DFT results

Calculations on a Zn atom (with a share of the trapped electrons; neighbours O at 1.93, 2.10 and 2.25 Å; nearest metal Ga at 2.35 Å; 5.42 Å from the defect) at interstitial H (charge -1; as a hydroxyl; nearest metals Zn at 2.5 Å, Ga at 2.6 Å, Ga at 2.6 Å, Zn at 2.7 Å and Zn at 2.9 Å) in Ga-Zn-O in the amorphous phase (Ga:Zn at. ratio 1:1) with LAK on r²SCAN geometries (remark: such values missed their lab check; a learned potential made the glass; metals trap two of the electrons) yield a zinc-67 quadrupolar coupling C_Q of 28.9 MHz and an asymmetry parameter of the nuclear quadrupole interaction of 0.75.
With PBEsol on HSE06 geometries, we obtain for the complex formed by a F-for-O substitution and a P-for-Si substitution (F_O–P_Si) in sinoite (disilicon dinitride oxide) (charge -1, spin 1/2, about C1 symmetry, nucleus: Si with 1 O at 1.63 Å and 3 N at 1.71 to 1.75 Å, 3.09 Å from the atom with the most spin) (remark: this charge is never the stable one) a spin-up minus spin-down electron count in the atom's Voronoi cell of 0.021 electrons.
With harmonic transition-state theory on rev-vdW-DF2, we obtain for the reaction RhCp(CO)2* → Rh(CO)2* + (Cp)* on Rh(211) precovered with 7.9 O per nm² (periodic surface cell of 1.78 square nanometres) (remark: this method missed its lab check on clean surfaces' barriers; the layer rearranges into a higher form than its reference, and a lower one may exist; an adsorbate's ring lies on the surface, and has nearly left its metal; may be too fast, as any rise to the separated fragments isn't counted) a decadic logarithm of the forward rate coefficient in s⁻¹ at 200 °C of 6.4, a decadic logarithm of the forward rate coefficient in s⁻¹ at 300 °C of 7.6 and a decadic logarithm of the forward rate coefficient in s⁻¹ at 400 °C of 8.5.
With rev-vdW-DF2 on r²SCAN+rVV10 geometries, we obtain for the reaction Si-C + H2S → Si-SH + H-C of one molecule with one Si-C bond in organosilicate glass (SiCOH) with 25% of its bridges as Si-CH2-Si (Si32C16O48H32 model) (one bond selected for low E_TS, r = 1.85 Å, θ(Si–C–X) = 106°/111°/114°, nearest neighbors of attacked Si: 2 O and 2 C, of leaving C: 2 H and 2 Si) (remark: not checked against measurements; the glass is a bond-switching model) a pre-reactive complex energy relative to the separated reactants (free molecule and empty glass) of -0.58 eV.
Calculations on the gas-phase reaction Hf(CH3O)(MeCp)2(CH3) + B(OH)(OSiH3)2 → Hf(OB(OSiH3)2)(CH3O)(MeCp)2 + CH4 (second reactant: a molecular model of boron's hydroxyl; surface modeled: silica) with ωB97M-V//ωB97X-D3(BJ) (remark: another of the model's groups binds in the highest saddle, which may lie too low) yield an Eckart κ(T) for the highest transition state at T = 100 °C of 2.4, an Eckart κ(T) for the highest transition state at T = 200 °C of 1.7, an Eckart κ(T) for the highest transition state at T = 300 °C of 1.4 and an Eckart κ(T) for the highest transition state at T = 400 °C of 1.3.
Calculations on an H on metal at interstitial H (charge -1) in amorphous-phase InGaZnO4 with LAK on r²SCAN geometries (remark: such values missed their lab check, which had only other elements; a learned potential made the glass; some sites aren't minima in HSE06; some sites include a lasting rearrangement of the glass; most sites probably have a lower form) yield a ²H nuclear quadrupole coupling constant C_Q (mean absolute value, 66 sites) of 0.064 MHz, an unsigned quadrupolar coupling C_Q of the ²H nucleus, lowest value among 66 sites of 0.025 MHz, a max. absolute ²H QCC (C_Q, 66 sites) of 0.108 MHz, a 1σ width of the distribution of ²H quadrupolar coupling (C_Q) magnitudes over 66 sites of 0.017 MHz and an average of abs(C_Q) for hydrogen-2 over the 16 sites where it is bound to 1 Ga and 1 Zn of 0.068 MHz.
With r2SCAN meta-GGA, we obtain for decohesion at a (0001) layer of aluminum atoms substituting for ruthenium in Ru (elemental ruthenium) [No. 194] (Γ_Al = 7.9 nm⁻² (1 per 2 primitive 2D cells), cell charge q = 0, cleavage between atomic planes spaced by 2.13 Å, pre-cleavage state with Al in the host) (remark: r2SCAN probably overstates the clean faces' magnetism) a q_Bader(Al) of 1.91 e, a nearest Al–Ru separation of 2.673 Å and a length increase ΔL perpendicular to the sheet of 0.02 Å.
Calculations on an In atom (bonded to 6 O at 2.09 to 2.25 Å) (the lower in coupling of 2 such) in amorphous In-Ga oxide (In:Ga = 3:1) (defect-free, quenched sample 6) with HSE06 on r²SCAN geometries (remark: such values missed their lab check, which had only other elements; a learned potential made the glass) yield a C_Q(¹¹⁵In) of -117 MHz.
Calculations on the WBr5* + H* → WBr4* + HBr* step on Si-terminated WSi2(112) (tetragonal phase) at 7.2 nm⁻² H precoverage (periodic surface cell of 1.24 square nanometres) with r²SCAN+rVV10//rev-vdW-DF2 (remark: the same calculation in rev-vdW-DF2 missed its lab check on clean surfaces' barriers; the layer rearranges into a higher form than its reference, and a lower one may exist; the barrier may be too high, as the path starts above the reactants' lowest state) yield an E_act vs. separately adsorbed reactants of 2.20 eV.
With r2SCAN meta-GGA, we obtain for Ge at the Cu(111)/TiN(111) coincidence interface with Ti-terminated TiN (on the highest-compression Cu site, 1 solute per 0.66 nm², 4:3 surface-cell ratio, 30° in-plane rotation, TiN under -2.4% and -2.4% strain) (remark: not checked against measurements; an idealized interface, with no sites tried inside the TiN) a dopant or impurity segregation energy, bulk Cu substitutional site as zero (negative if trapped) of -0.04 eV.
Calculations on the intermediate for Ge-O bond breaking in GeO2 wet etching by aqueous F⁻ (cluster model Ge(OH)3-OGe(OH)3) (2 further explicit waters, etchant at 1 mol/L, associative path; at this point: adduct) with B3LYP-D4/C-PCM yield a r(Ge–O_leaving) of 1.887 Å, a Ge–F distance to the incoming group of 1.872 Å and an angle of the new bond relative to the bond to the leaving group of 179 degrees.
With r2SCAN meta-GGA, we obtain for the Al vacancy at the Al core of the 90° Shockley partial in AlAs [F-43m] (Burgers vector 1/6⟨112⟩, line along ⟨110⟩, glide plane (111), core structure: glide set, with the double-period reconstruction, one defect per 16.1 Å of line) (remark: this method missed its lab check in Si; includes the potential of a charged line, which depends on the cell) a dislocation binding energy with the Fermi level at the middle of the band gap, positive if attractive, defect charge -2 in the bulk and +1 at the dislocation core of 3.27 eV, an E_b to the dislocation (q = +1, E_b > 0 attractive) of 4.23 eV and an E_b to the dislocation (q = -1, E_b > 0 attractive) of 2.20 eV.
Calculations on Zn on Si's site next to interstitial Co in diamond cubic Si [Fd-3m] (charge -1, spin 1, about C3v symmetry, nucleus: Si with 4 Si at 2.34 to 2.39 Å and 1 Co at 2.48 Å, 2.48 Å from the atom with the most spin, mean of 3 alike) with PBEsol on HSE06 geometries yield a spin-up minus spin-down electron count in the atom's Voronoi cell of 0.015 electrons.
With r²SCAN+rVV10, we obtain for the reaction Si-O + HBr → Si-Br + H-O of one molecule with one Si-O bond in amorphous SiO_x (x = 1.75) in a supercell of composition Si40O70 (product of attack on a representative 1.63 Å Si–O bond, attacked Si initially coordinated by 4 O, leaving O by 2 Si at 137° to that bond) (remark: the glass is a bond-switching model) a distance of the departing oxygen atom from the attacked silicon atom of 2.14 Å, an interatomic distance from the attacked Si center to the Br of the reacting molecule of 2.33 Å, a distance of the transferred hydrogen atom from the molecule's bromine atom of 2.45 Å and an O···H distance (leaving atom to transferred atom) of 0.98 Å.
Calculations on Si–H oxidation in Si(SiH3)3–H (Si cluster model) by H2O2(aq) (1 mol/L etchant, direct one-step oxidation, no extra explicit H2O) with r²SCAN-D4/SMD//B3LYP-D4 (remark: this method missed its lab check; a closed shell was kept, though an open one is lower; B3LYP-D4 and ωB97M-V disagree, so the saddle may be misplaced) yield a Gibbs free energy barrier at 25 °C (largest rise from the reactants or any preceding minimum) of 99.4 kJ mol⁻¹ and a log10 of the reaction rate per bond in 1/s from the Eyring equation at 25 °C with 1 M etchant of -4.6.
With DFT-LDA, we obtain for wurtzite GaN co-doped with Mg (8.33% of cation sites) and Hf (8.33% of cation sites) ((0001)-oriented film at -2% biaxial strain, single Ga40Mg4Hf4N48 special quasirandom structure, lowest unconstrained polarization-switching path found for 48 formula units) (remark: not checked against measurements) a ferroelectric switching energy barrier of 113.5 meV per formula unit.
With rev-vdW-DF2, we obtain for an ordered monolayer of the phosphonic acid C6H6F9O3P (R-PO(OH)2 → RPO3H* + H*, R = 1H,1H,2H,2H-perfluorohexyl, H* on a surface anion) on uncovered (110) surface of TiO2 with the rutile structure (2-molecule cell, 3.49 molecules/nm²) (remark: this kind of calculation missed its lab check; sensitive to the slab's thickness; such changes were mostly too negative; protons moved, so the layer isn't quite the equation's product) a coating-induced vacuum level shift without band bending of 0.10 eV.
With HSE06 hybrid DFT, we obtain for a near-interface oxygen interstitial in SiO2/4H-SiC(1-100) (0.0 Å into the 4H-SiC from interface 2, bonded to 2 Si at charge +1, bonded to 2 Si at charge -2) (remark: one site in one model; its rebonding leaves an atom further out short of a bond; its depth differs with its charge; this method missed its lab check) a Fermi contact term of the C-13 hyperfine interaction on the highest-spin-density atom, charge state -1 of 81.4 MHz.
With r²SCAN molecular dynamics, we obtain for the recoil ejection of F from the surface of rearranged form of fluorinated wurtzite ZnO(10-10), with F (kick along the outward normal to the F atom, which has 2 F-Zn bonds to the surface and is outermost, 1.34 nm² cell at 0 K) (remark: not checked against measurements) an estimated asymptotic outward kinetic energy of F for an initial recoil energy of 6.042 eV of 0.31 eV and an estimated asymptotic outward kinetic energy of F for an initial recoil energy of 8.083 eV of 2.33 eV.
With rev-vdW-DF2//r²SCAN+rVV10, we obtain for the reaction La-O-H* + Sn(NMe2)4 → La-O-Sn(NMe2)3* + HNMe2 (next cycle's ligand exchange; following O-H* + LaCp3 → O-La(C5H5)2* + CpH and then O-La(C5H5)2* + H2O → O-La(C5H5)(OH)* + CpH and then O-La(C5H5)(OH)* + H2O → O-La(OH)2* + CpH; the grafted La is bonded to two O and two OH of the surface) on (101)-oriented alpha-cristobalite SiO2 with a silanol number of 4.9 OH/nm2 (all single silanols) (computational cell spanning 1.63 nm^2) (remark: not checked against measurements; the reference surface relaxed to a lower form; the starting fragment isn't quite the equation's) an adsorption energy E_ads of the reactant (negative = exothermic) of -1.75 eV, an energy of the separated products relative to the separated reactants of -1.22 eV, an energy of the adsorbed products relative to the separated reactants, prior to desorption of -1.99 eV and an energy cost of releasing the product molecule from the surface into the gas phase of 0.78 eV.
With ωB97M-V/SMD//B3LYP-D4, we obtain for In–As bond cleavage in In(OH)2(H2O)-AsH2 (a cluster model of InAs) by HF in aqueous solution (2 additional explicit water molecules, 1 M etchant, pathway in which the metal first binds the incoming group) (remark: this method missed its lab check; includes the metal's uptake of water; the metal may hold too few waters) a ΔE_el(separated reactants → product complex) of -27.2 kJ mol⁻¹.
Calculations on the reaction Zn-O + NH3 → Zn-NH2 + H-O of one molecule with one Zn-O bond in vitreous ZnSnO3 (one representative scissile bond (2.09 Å), attacked Zn centre bound to 4 O, leaving-group O bound to 2 Sn and 1 Zn at 95° and 140° to the scissile bond) with r²SCAN on r²SCAN+rVV10 geometries (remark: barely checked against measurements; a learned potential made the glass; other bonds change too; probably about 0.2 eV too low, to judge by coupled cluster on molecules; the search is unsure in glasses with a metal) yield a transition state energy E_TS (referenced to the free gas and pristine glass) of 2.27 eV and an activation energy relative to the molecule's lowest-energy state next to the bond of 0.64 eV.
Calculations on an ordered monolayer of the thiol C10H5F17S (R-SH → RS* + H*, R = 1H,1H,2H,2H-perfluorodecyl, H* on a surface anion) on unfunctionalized AlN(10-10) (1-molecule cell, 2.16 molecules/nm²) with rev-vdW-DF2 yield a number of gauche defects in the tails of 1 per cell, a mean number of adsorbate–substrate bonds of 2 per molecule, a bond length between the molecule's anchoring F atom and the substrate Al of 2.06 Å and a bond length between the molecule's anchoring S atom and the substrate Al of 2.27 Å.
Calculations on the surface reaction N2H4(ads) → 2 NH2(ads) on Mo(110) with (CH3)3CN preadsorbed at a coverage of 2.9 nm⁻² (periodic surface cell of 1.75 square nanometres) with RPBE//rev-vdW-DF2 (remark: any barrier to entering the layer is left out) yield a transition-state energy relative to the gas-phase reactant of 0.43 eV.